When a bilayer of H-WSeTe (Se-W-Te from the bottom) on H-WSeTe (Te-W-Se from the bottom) in AbA BcB stacking (sites lettered from the bottom, anions in capitals) is calculated with optB86b-vdW (remark: not checked against measurements), the energy of the valence band top measured from the vacuum level above is -4.328 eV and the vacuum-aligned CBM (top-side vacuum reference) is -3.491 eV.
We ran r2SCAN on an unsupported 1.09-nm-thick nanosheet with (112) faces, made of NbP [I41md, tetragonal] (10 atomic layers, unlike faces with the top one Nb-terminated, with 3.4 F atoms/nm² adsorbed in an ordered layer on the top face, 300 K, current along [11-1]) (remark: not checked against measurements; magnetic here, unlike the bulk, perhaps spuriously; functionals differ widely on its moments) and found that its G_ball/W (ΔEF = -0.2 eV) is 1.90 G₀/nm, its G_ball/W (ΔEF = -0.1 eV) is 2.09 G₀/nm, its G_ball/W (ΔEF = +0.1 eV) is 2.03 G₀/nm and its G_ball/W (ΔEF = +0.2 eV) is 2.55 G₀/nm.
We ran rev-vdW-DF2 on atomic H adsorbed on Si-terminated NiSi2(111) precovered with 6.9 I per nm² (1.15 nm² cell) and found that its sum of net atomic Bader charges over the adsorbate is -0.58 e, its adsorption-induced work function shift Δφ is -0.01 eV and its highest harmonic wavenumber of the adsorbate is 2048 cm-1.
When the gas-phase ligand-exchange reaction Sb(N(CH3)2)3 + Al(CH3)3 → Sb(N(CH3)2)2(CH3) + Al(N(CH3)2)(CH3)2 is calculated with PW6B95-D3(BJ)//ωB97X-D3(BJ) (remark: not checked against measurements), the heat of reaction ΔH at 298 K is -63.1 kJ/mol.
We ran r²SCAN + Kubo-Greenwood on PBEsol geometries on amorphous-phase Ta36Al54C10 (melt-quenched, atoms at rest) (remark: this method missed its lab check on glasses; a learned potential made the glass) and found that its residual resistivity ρ0 is 194 μΩ·cm.
When an O atom (bonded to 3 In and 1 Zn; 2.89 Å from the defect) at an O vacancy with one H 2.5 Å away (charge -1; as H on metal; the missing O was bonded to 1 In and 3 Zn; the metals nearest to the vacant site are Zn at 1.5 Å, Zn at 1.7 Å, In at 2.1 Å, Zn at 2.1 Å and Zn at 3.1 Å) in amorphous In-Zn-O with In:Zn = 1:3 is calculated with r2SCAN (remark: not checked against measurements; a learned potential made the glass; it may ionize in a larger cell; metals trap two of the electrons, and in HSE06 such forms are almost never as stable as charge +1; without the cell's charged background, about 0.2 eV higher per unit of positive charge; with the core hole its sign may differ), the O 1s binding energy shift in the initial-state approximation, relative to the O mean in the pristine film is -0.11 eV and the ΔEB(O 1s, initial state) with respect to the same site in the defect-free cell is 0.00 eV.
We ran RPBE on rescaled PBEsol geometries on the Ag impurity on the (111) surface of Co [Fm-3m, cubic] (unreconstructed, with the B step (close-packed, with a triangular microfacet), on the vicinal (332) surface with terraces 11.3 Å wide, one Ag per 7.3 Å of step, with Ag as an adatom on the terrace, in an hcp hollow) and found that its μ(Ag) is 0.0 Bohr magnetons.
We ran optB88-vdW//rev-vdW-DF2 on the H2O adsorbate on Rh(111) with an existing adlayer of 1.9 C5H4Me per nm² (1.57 nm² cell) (remark: the same calculation in rev-vdW-DF2 missed its lab check on clean surfaces; the clean surface's cell may differ in width; it binds differently on the clean surface) and found that its change in adsorbate binding energy from the clean surface (positive = weakened, negative = strengthened) is 0.05 eV.
When a single Se atom on free-standing monolayer h-BN with a four-atom hole (one N and its three neighbours) whose 6 edge atoms are each terminated by one H is calculated with HSE06-D3(BJ) on r²SCAN+rVV10 geometries (remark: r2SCAN+rVV10 missed the one such barrier measured; the atom probably desorbs more easily than it passes; partly strain, at r2SCAN+rVV10's lattice constant), the energy barrier for passing through the sheet from the landing site is 1.69 eV.
When B on Be's site next to interstitial H in wurtzite BeO [P63mc] (charge -4, C1 symmetry) is calculated with HSE06 at r²SCAN's lattice (remark: the structure may be metastable in r2SCAN), the d(B–H) at the defect is 1.160 Å.
When a Sr_Al center in B3 AlP is calculated with DD-RSH-CAM, the r_min(Sr–P), charge state q = +1 is 2.82 Å, the Sr displacement from the ideal lattice site, charge state +1 is 1.06 Å, the r_min(Sr–P), charge state q = 0 is 2.73 Å and the Sr displacement from the ideal lattice site, charge state 0 is 0.80 Å.
When the reaction NH2(surface) + 1/2 F2(g) → F(surface) + 1/2 N2(g) + H2(g) on rearranged form of α-cristobalite SiO2(101) with NH2, after replacing 3.7 NH2 per nm² by F (1.63 nm² cell) is calculated with RPBE//r²SCAN+rVV10 (remark: not checked against measurements; the surface is metastable, as it has a lower form), the ΔEr averaged over coverage from 0 to this value is -2.79 eV.
We ran HSE06 on a N_O center in O4SiZr [I41/amd, tetragonal] (net spin 1 μB at charge +2 and 0 μB at charge +1, in a metastable form at charge +1) (remark: one charge is never the lowest (negative U); the same atoms are lower as another defect; such barriers missed their lab check, and real ones can be far lower) and found that its classical h⁺ capture barrier (CCD curve crossing, q_initial = +1) is 0.02 eV and its ΔEb for h⁺ capture (Marcus), initial charge state +1 is 0.01 eV.
We ran PBE0-D3(BJ)//ωB97X-D3(BJ) on the gas-phase dissociation CuF(hfac) → Cu(hfac) + F (hfac: hexafluoroacetylacetonato) (remark: not checked against measurements) and found that its bond dissociation energy at 0 K is 3.72 eV.
When a surface Zn atom (bonded to H and 3 O; 1.0 Å below the adsorbate-free surface's top heavy atom) beside reacted SiHMe3 (split into C3H9Si (on O) and H (on Zn)) on hydroxylated wz-ZnO(0001) (5.6 μ-OH nm⁻²) (coverage 0.92 per nm²) is calculated with HSE06 ΔSCF on r²SCAN+rVV10 geometries (remark: its lab check passed, but had no case like this; the slab has an unscreened polarization field; the slab's own field lowers the top's lines by roughly 0.2 eV against the substrate's; its calibration, in a metal, may not carry over; other products may be lower), the EB(Zn 2p3/2) (adsorbate-free surface E_vac = 0, calibrated to one experimental line) is 1023.93 eV.
We ran DD-PBE0 on HSE06 geometries on P_Ge–P_Si in zinc-blende Si0.5Ge0.5 (an ordered alloy, charge +1, spin 1/2, about C3v symmetry, nucleus: Ge with 4 Si at 2.40 Å, 6.19 Å from the atom with the most spin, mean of 3 alike) and found that its net spin within the atom's Voronoi cell is 0.017 electrons.
We ran HSE06 on r²SCAN geometries on a hydroxyl's H at an O vacancy holding two H (charge +2) in Ga2O3 in the amorphous state (remark: such values missed their lab check, which had only other elements; a learned potential made the glass) and found that its avg. absolute ²H QCC (C_Q, 8 sites) is 0.205 MHz, its min abs(C_Q) for ²H over 8 sites is 0.126 MHz, its magnitude of the ²H NQCC C_Q, highest of 8 sites is 0.263 MHz and its 1σ spread in the magnitude of C_Q(²H) across 8 sites is 0.050 MHz.
We ran r²SCAN + T-matrix and Boltzmann transport on an Al_Sn center in tetragonal rutile O2Sn (neutral, 1 unpaired electron, 1e20 defects/cm³) (remark: this method missed its lab check; leaves out scattering by the defect's spin or reorientation; sensitive to a small gap between the defect's levels) and found that its ⟨τph-def⁻¹⟩ at 1.5 THz is 2.8 ns⁻¹, its ⟨τph-def⁻¹⟩ at 2 THz is 8.5 ns⁻¹, its ⟨τph-def⁻¹⟩ at 3 THz is 89 ns⁻¹, its ⟨τph-def⁻¹⟩ at 4 THz is 81 ns⁻¹, its ⟨τph-def⁻¹⟩ at 6 THz is 110 ns⁻¹ and its ⟨τph-def⁻¹⟩ at 8 THz is 140 ns⁻¹.
We ran HSE06 on r²SCAN geometries on a Zn atom (with a share of the trapped electrons; neighbours O at 1.89, 2.02 and 2.09 Å; nearest metal In at 2.63 Å; 2.06 Å from the defect) at an O vacancy with one H 2.0 Å away (charge -1; as H on metal; the missing O was bonded to 1 In and 3 Zn; the metals nearest to the vacant site are In at 1.6 Å, Zn at 1.9 Å, Zn at 2.1 Å, Zn at 2.6 Å and Zn at 3.3 Å) in amorphous In-Zn-O with In:Zn = 1:1 (remark: such values missed their lab check; a learned potential made the glass; it may ionize in a larger cell; metals trap two of the electrons, and in HSE06 such forms are almost never as stable as charge +1) and found that its QCC C_Q for Zn-67 is -23.6 MHz and its EFG asymmetry parameter η is 0.28.
When a free-standing (111) film of 6 cation layers cut from polar orthorhombic (Pca21) Hf0.5Zr0.5O2 (polar axis c, Hf and Zr in alternate planes, with 1 × (OH⁻ added on the positive face and H⁺ added on the negative face), doped with 1 Si for Hf per 45 Å² cell, dopants in the middle layers) is calculated with r²SCAN+rVV10 (remark: not checked against measurements), the mean Si ECoN is 4.8, the mean Si bond distance is 1.778 Å, the avg. Si partial charge (Bader) is 3.20 e and the mean change of the bond vectors well away from the dopants is 0.03 Å.
We ran r2SCAN on dissolved Ir in TiSi [Pnma] (rich limits set by the pure elements or spontaneous vacancies, ignoring other compounds) (remark: this method missed its lab check) and found that its activation energy for Ti-vacancy-mediated diffusion at equilibrium under Ti-rich conditions, referenced to the most stable site is 8.89 eV and its equilibrium activation energy for diffusion by the Ti vacancy mechanism, relative to its most stable site (Si-rich limit) is 4.54 eV.
When gaseous Se(NMe2)2 (name: bis(dimethylamido)selenium) is calculated with binary-encounter-Bethe (BEB) theory on G0W0 levels//ωB97X-D3(BJ) (remark: not checked against measurements), the electron energy at the ionization cross section maximum is 70 eV.
When Y_Hf–H_i in ordered Hf0.5Zr0.5O2 [Pc, monoclinic] (polar orthorhombic phase, Hf and Zr in alternate (001) planes, charge 0) is calculated with r2SCAN (remark: such values missed their lab check), the O 1s initial-state CLS (binding-energy scale, perfect-crystal reference) of one atom at a distance of 4.9 Å from the defect centre is 0.18 eV.
When H substituting for one Ti atom 4.2 Å below the (100) surface of TiN (H sits at the side of the vacancy, whose formation is included) is calculated with rev-vdW-DF2 (remark: this method missed its lab check on pure metals; run without spin, though it may be magnetic), the defect formation energy of substitutional H at Ti site, referenced to gaseous ½ H2 and elemental solid Ti is 3.97 eV.
We ran DD-PBE0 on V_O in amorphous Sn-Zn-O (Sn:Zn = 2:1 at. ratio) (Fermi level at the conduction band minimum, against ½O2) (remark: a learned potential made the glass; not checked against measurements) and found that its σ of the defect formation energy E^f over all sampled sites for q = +2 is 0.69 eV.
We ran rev-vdW-DF2 on the reaction Al(N(CH3)2)(iPr-amd)* → Al(iPr-amd)* + N(CH3)2* on Al/Cu-terminated η2-CuAl(001) (axes b < c < a) (iPr-amd: N,N'-diisopropylacetamidinate) (remark: this method puts whole depositions too far uphill) and found that its ΔrE for separately adsorbed species is 0.46 eV.
When Ge–Ge scission by HF in aqueous media (germanium modeled as the Ge(GeH3)(OH)2–GeH3 cluster) (no further explicit waters, etchant at 1 mol/L, direct path with no adduct) is calculated with LC-ωPBE-D3(BJ)/SMD//B3LYP-D4 (remark: this method missed its lab check; the change with temperature is unreliable; ωB97M-V's barriers for Ge and SiGe are far above those from measured etch rates), the log10(k_Eyring/s⁻¹) per bond at 80 °C with 1 mol/L etchant is -14.5.
We ran r²SCAN ΔSCF on r²SCAN+rVV10 geometries on a C atom (in C6H15O3Si; bonded to 3 H and C; one of 3 alike) of reacted Si(OEt)4 (split into C6H15O3Si (on Hf and O) and C2H5O (on Hf)) on clean (001)-oriented monoclinic HfO2 surface (coverage 0.95 per nm²) (remark: its lab check passed, but had no case like this; the surface is metastable, as it has a lower form; other products may be lower) and found that its EB(C 1s) (adsorbate-free surface E_vac = 0, calibrated to one experimental line) is 291.08 eV.
We ran PBEsol + non-self-consistent spin-orbit coupling on an unsupported 0.68-nm-thick nanosheet with (111) faces, made of Pt [Fm-3m, cubic] (3 atomic layers, with 7.5 Cl atoms/nm² adsorbed in an ordered layer on the top face) and found that its N(EF) per atom of the conductor is 1.53 states/(eV atom).
When Si3Ge in the P-4m2 structure with 0.521% substitution of Si by Sb (1.9×10²⁰ cm⁻³) (ordered alloy, periodic array of neutral dopants, site beside 2 Si and 2 Ge, at the undoped r2SCAN lattice, site symmetry mm2, no spin-orbit coupling) is calculated with r2SCAN (remark: the same calculation in HSE06 missed its lab check; another form is close in energy, and other methods may prefer it), the m*e,opt of the undoped host in the RBA at matched carrier density is 0.450 m_e and the unscreened plasma energy Ep for an equal density of conduction electrons in the frozen band structure of the undoped crystal is 0.759 eV.
When a bilayer of GaSe-type Ga2SeTe (Se-Ga-Ga-Te from the bottom) on ZrSe2 sliding from AbC AbbA to AbC BccB stacking (sites lettered from the bottom, anions in capitals, strained to a common lattice) is calculated with r²SCAN+rVV10 (remark: not checked against measurements; the shear stress is rough), the peak interlayer shear stress (out of AbC AbbA stacking) is 397 MPa.
We ran ωB97M-V//r²SCAN+rVV10 with a CCSD(T) cluster correction on the reaction Ga(C2H5)2* → GaH(C2H5)* + C2H4(g) (β-hydride elimination; the group's β H atom goes to the Ga atom that bore the alkyl) at the two atoms of one dimer (Ge-Ga(C2H5)2 and Ge-H) on otherwise H-covered Ge(001)-2×1 (2.56 nm² cell) (remark: not checked against measurements) and found that its reaction energy to the separated products is 1.46 eV, its ΔE_rxn (adsorbed products, before desorption) is 0.88 eV and its desorption energy E_des (gaseous product) is 0.59 eV.